- O3 adsorbed on bare amorphous InGaZnO4, coverage 0.86 per nm², intact: r²SCAN+rVV10 (remark: not checked against measurements; the gap nearly closes, so it's sensitive to the cell and method; one small patch, and a learned potential made the glass) E_ads (negative for stable adsorption) -1.02 eV